Computed values

crystal, space group, system, functional, result, observed
Ta2NbC3, P-3m1, -, DFT-PBEsol, lattice constant a 3.142 Å; lattice constant c 7.704 Å, -
alpha-lithium iodate, -, "point defect Si(I), 1 of 6 replaced", DFT-PBE, lattice constant a 5.443 Å; lattice constant c 5.276 Å; mean distance from the doped site to its 3 nearest neighbours 1.585 Å; change in volume per atom -2.895 %, -
CdI2 (cadmium diiodide), -, "2D form, +1% in-plane biaxial strain", DFT-PBEsol, lattice constant a 4.260 Å; height between the outermost atoms 3.370 Å, -
cubic cadmium monosulfide, F-43m, "point defect In(Cd), 1 of 16 replaced", DFT-PBEsol, lattice constant a 5.854 Å; mean distance from the doped site to its 4 nearest neighbours 2.516 Å; change in volume per atom 1.111 %, -
LiCa2Tl, Fm-3m, -, DFT-PBEsol, lattice constant a 7.611 Å, -
Fe2Ni3, Immm, -, DFT-PBE, lattice constant a 2.512 Å; lattice constant b 3.533 Å; lattice constant c 12.65 Å; density 8.512 g/cm³; mean distance to the nearest neighbour 2.495 Å; shortest distance between two atoms 2.491 Å, -
Sb2S3, R-3m, -, PBE+D3(BJ), lattice constant a 3.877 Å; lattice constant c 27.10 Å; density 4.797 g/cm³; mean distance to the nearest neighbour 2.703 Å; mean spacing of the layers 9.034 Å, "Sb2S3 (stibnite, Pnma): density 4.57 g/cm³ (298 K)"
TaNbAl6, C2/m, -, DFT-PBEsol, lattice constant a 9.361 Å; lattice constant b 3.829 Å; lattice constant c 7.662 Å, -
anatase hafnium(IV) oxide, I41/amd, -, DFT-PBEsol, lattice constant a 3.973 Å; lattice constant c 10.46 Å; density 8.467 g/cm³; mean distance to the nearest neighbour 2.048 Å; shortest distance between two atoms 2.048 Å, HfO2 (phase not stated): density 10.108 g/cm³ (X-ray diffraction)
24R-SiC, R3m, "N substituting for C (site 5 of 8), 4.17% N", DFT-PBEsol, lattice constant a 3.077 Å; lattice constant c 60.30 Å; mean distance from the doped site to its 4 nearest neighbours 1.908 Å; change in volume per atom -0.484 %, -
ordered Si0.5Sn0.5, Pmma, "point defect Sb(Si), Sb doping level: 12.5%", DFT-PBEsol, lattice constant a 4.331 Å; lattice constant b 4.278 Å; lattice constant c 6.006 Å; mean distance from the doped site to its 4 nearest neighbours 2.740 Å; change in volume per atom 4.384 %, -
Ti2V2Mn2FeCo, P4mm, -, DFT-PBEsol, lattice constant a 2.879 Å; lattice constant c 5.769 Å; density 7.332 g/cm³; mean distance to the nearest neighbour 2.471 Å; mean distance from Fe to its 14 nearest neighbours 2.667 Å; mean distance from Co to its 14 nearest neighbours 2.667 Å, -
In3Ga2, I4/mmm, "Mg substituting for In (12-fold site), 1 in 15", DFT-PBE, lattice constant a 3.298 Å; lattice constant c 21.64 Å; mean distance from the doped site to its 12 nearest neighbours 3.312 Å; change in volume per atom -1.199 %, -
WTiRu2O8, Cmm2, "point defect F(O) (site 1 of 4), F doping level: 6.25%", DFT-PBE, lattice constant a 6.682 Å; lattice constant b 6.859 Å; lattice constant c 5.774 Å; mean distance from the doped site to its 3 nearest neighbours 2.185 Å; change in volume per atom 1.370 %, -
TiTaC2, R-3m, -, DFT-PBEsol, lattice constant a 3.099 Å; lattice constant c 15.12 Å, -
Pt5NiGe3Si, Amm2, "point defect As(Ge) (7-fold site), 1 of 9 replaced", DFT-PBEsol, lattice constant a 7.354 Å; lattice constant b 3.479 Å; lattice constant c 11.94 Å; mean distance from the doped site to its 7 nearest neighbours 2.552 Å; change in volume per atom 0.261 %, -
InAlPSb, P3m1, -, DFT-PBE, lattice constant a 4.254 Å; lattice constant c 7.135 Å; density 4.374 g/cm³; mean distance to the nearest neighbour 2.585 Å; shortest distance between two atoms 2.534 Å, -
NaSc2AgO4, C2/m, -, DFT-PBEsol, lattice constant a 11.35 Å; lattice constant b 3.184 Å; lattice constant c 5.487 Å; density 4.926 g/cm³; mean distance to the nearest neighbour 2.162 Å; β of the conventional cell 104.4 °, -
CaInAl2As, P3m1, "Si substituting for Al (4-fold site), 1 in 12", DFT-PBE, lattice constant a 4.397 Å; lattice constant c 7.325 Å; mean distance from the doped site to its 4 nearest neighbours 2.631 Å; change in volume per atom -0.161 %, -
Co2NiCu3, P-3m1, -, DFT-PBE, lattice constant a 2.513 Å; lattice constant c 12.52 Å, -
Sn3Si4Ge7, R3m, "point defect C(Ge) (site 2 of 7), C doping level: 4.76%", DFT-PBE, lattice constant a 4.107 Å; lattice constant c 70.49 Å; mean distance from the doped site to its 4 nearest neighbours 2.177 Å; change in volume per atom -2.860 %, -
CoAuZn2, P4/mmm, -, DFT-PBE, lattice constant a 3.096 Å; lattice constant c 5.825 Å; density 11.50 g/cm³; mean distance to the nearest neighbour 2.585 Å; shortest distance between two atoms 2.536 Å, -
Ti3Nb3Al2C4, P3m1, "point defect Sc(Ti) (site 2 of 3), Sc doping level: 16.7%", DFT-r2SCAN, lattice constant a 3.122 Å; lattice constant c 18.95 Å; mean distance from the doped site to its 3 nearest neighbours 2.205 Å; change in volume per atom 1.841 %, -
Hf2CN, R-3m, "point defect Zr(Hf), 1 of 14 replaced", DFT-r2SCAN, lattice constant a 3.238 Å; lattice constant c 15.89 Å; mean distance from the doped site to its 6 nearest neighbours 2.316 Å; change in volume per atom 0.367 %, -
FeNiHf2O6, R3, "point defect Ga(Hf) (site 1 of 2), Ga doping level: 12.5%", DFT-PBEsol, lattice constant a 5.251 Å; lattice constant c 13.83 Å; mean distance from the doped site to its 6 nearest neighbours 2.042 Å; change in volume per atom -1.625 %, -
ordered Hf0.75Ti0.25SSe, P3m1, -, PBE+D3(BJ), lattice constant a 3.615 Å; lattice constant c 23.48 Å, -
NbVN2, P-6m2, "Zr substituting for Nb, 25% Zr", DFT-PBE, lattice constant a 2.886 Å; lattice constant c 5.553 Å; mean distance from the doped site to its 6 nearest neighbours 2.258 Å; change in volume per atom 1.796 %, -
Ge2SiN4, Pm, "point defect Sb(Si) (site 1 of 2), Sb doping level: 25%", DFT-PBE, lattice constant a 8.132 Å; lattice constant b 3.117 Å; lattice constant c 8.045 Å; mean distance from the doped site to its 4 nearest neighbours 2.077 Å; change in volume per atom 4.652 %, -
PbCdTe2, R3m, -, PBE+D3(BJ), lattice constant a 4.542 Å; lattice constant c 24.96 Å, -
ordered W0.5Mo0.5N, Pmc21, "point defect Ta(W), Ta doping level: 25%", DFT-PBEsol, lattice constant a 2.844 Å; lattice constant b 4.935 Å; lattice constant c 5.691 Å; mean distance from the doped site to its 6 nearest neighbours 2.178 Å; change in volume per atom 0.609 %, -
Ga3AsSb2, Cm, "In substituting for Ga (next to 2 As and 2 Sb), 1 in 15", DFT-PBEsol, lattice constant a 7.338 Å; lattice constant b 12.71 Å; lattice constant c 4.235 Å; mean distance from the doped site to its 4 nearest neighbours 2.718 Å; change in volume per atom 1.405 %, -
Al7P2As5, R3m, -, DFT-r2SCAN, lattice constant a 3.974 Å; lattice constant c 68.14 Å, -